Computed values

compound	space group	functional	result
tetragonal Nb5Pd2	I4/mmm	r²SCAN	ρλ product along the least favorable axis 19.3 ×10⁻¹⁶ Ω m²
hexagonal CaNi2B	P6222	r²SCAN	ρλ product along the least favorable axis 24.0 ×10⁻¹⁶ Ω m²
hexagonal UOs2	P63/mmc	r²SCAN	ρλ product along the least favorable axis 21.7 ×10⁻¹⁶ Ω m²; transport spin polarization Pt -17 %
monoclinic Nb2VS6	C2/m	r2SCAN+rVV10	ρλ product along the least favorable axis 432 ×10⁻¹⁶ Ω m²
monoclinic MgRh2	Cm	r²SCAN	ρλ product along the least favorable axis 17.4 ×10⁻¹⁶ Ω m²
orthorhombic BaCaInN	Cmcm	r2SCAN+rVV10	ρλ product along the least favorable axis 799 ×10⁻¹⁶ Ω m²
rhombohedral Cu5Ge	R32	r²SCAN	ρλ product along the least favorable axis 11.5 ×10⁻¹⁶ Ω m²
tetragonal ZrRh5As	P4/mmm	r²SCAN	ρλ product along the least favorable axis 12.7 ×10⁻¹⁶ Ω m²
monoclinic BaSb3	C2/m	r2SCAN+rVV10	ρλ product along the least favorable axis 309 ×10⁻¹⁶ Ω m²
tetragonal Sc2PdGa9	P4/mmm	r²SCAN	ρλ product along the least favorable axis 21.4 ×10⁻¹⁶ Ω m²
orthorhombic Pt5Zn	Cmmm	r²SCAN	ρλ product along the least favorable axis 14.6 ×10⁻¹⁶ Ω m²
orthorhombic Y2Rh3Ir2B4	Fmmm	r²SCAN	ρλ product along the least favorable axis 36.5 ×10⁻¹⁶ Ω m²